* Cd2In2O5 (space group R3m), neutral In vacancy (V(In)) (5-fold site), 36-atom cell: DD-r²SCANH net spin moment of the cell 3 μB, largest spin moment on one atom 0.840 μB